formula & symmetry & case & functional & result \\
\hline
Ge5C & Imm2 & - & N12 & density of states within about 0.2 eV of the Fermi energy 0.063 states/eV per atom \\
tetragonal Mo$_2$Si (molybdenum silicide) & I4/mcm & - & r²SCAN & density of states within about 0.2 eV of the Fermi energy 0.722 states/eV per atom \\
GeSe2 & Pa-3 & - & MACE-MPA-0 (machine-learned potential) & volume per atom 25.3 Å³/atom \\
cubic ScAgCd$_2$ intermetallic & Fm-3m & under biaxial strain of +1.6% in the (111) plane & rSCAN & density of states within about 0.2 eV of the Fermi energy 0.444 states/eV per atom; Fermi-surface average of v$_F$ 5.955 10⁵ m/s \\
rhombohedral Ba2 F1 N1 & R-3m & under biaxial strain of +0.8% in the (0001) plane & r²SCAN & relative change in the (0001) interplanar spacing -0.781 % \\
Pd4InGaAl4 & C2/m & - & optB86b-vdW & density of states within about 0.2 eV of the Fermi energy 0.262 states/eV per atom \\
orthorhombic C2 Ge3 Si6 Sn1 & Fmm2 & - & r²SCAN & hole eff. mass (directional harmonic avg.) 0.336 m0; highest zone-center phonon frequency of the computed cell 695.4 1/cm; mixing enthalpy with respect to Fmm2 Si$_2$CGe and Fmm2 Si$_2$SnGe 4.152 meV atom⁻¹ \\
rhombohedral As1 In1 S1 Zn1 & R3m & - & N12-SX & theoretical electronic band gap 1.04 eV \\
IrCuZnAl & I-4m2 & - & optPBE-vdW & lowest optical-branch frequency at the BZ center (negative for an imaginary mode) 91.77 1/cm \\
cubic NbRhCo$_4$ intermetallic & F-43m & - & HSEsol & volume per atom 12.3 Å³/atom \\
rhombohedral MgTa$_2$C (magnesium tantalum carbide) & R3m & - & r²SCAN & basal-plane ρλ 30.14 10⁻¹⁶ Ω m²; c-axis resistivity–mean free path product 26.04 10⁻¹⁶ Ω m² \\
TiMoN & P4/mmm & - & r²SCAN & volume per atom 12.0 Å³/atom \\
monoclinic Ge1 Nb3 Si3 W1 & Pm & - & GGA-PBEsol & lowest optical-branch frequency at the BZ center (negative for an imaginary mode) 76.69 1/cm; EPC constant λ 0.487; electronic MFP λ$_e$ (T = 300 K) 5.106 nm \\
orthorhombic Cu2 Ge1 S1 Te2 & Imm2 & -1.5% [001] uniaxial strain & r²SCAN & volume per atom 23.7 Å³/atom \\
trigonal S1 Se1 Zr1 & P3m1 & - & HSE12s & theoretical E$_g$ (direct) 2.124 eV \\
trigonal Y$_2$C (diyttrium carbide) & P-3m1 & - & r²SCAN+SOC & density of states within about 0.2 eV of the Fermi energy 0.862 states/eV per atom; Fermi-surface average of v$_F$ 2.245 10⁵ m/s; energy relative to the R-3m phase 30.33 meV atom⁻¹ \\